DFT results

compound & symmetry & functional & remark & result \\
\hline
Bi3SbIn4O12 & Pm & hybrid DFT (HSE06) & - & atomic volume 13.6 Å3/atom \\
Ge2TiF8 & C2/m & TASK & doubtful & electron effective mass m* 8.35 m₀ \\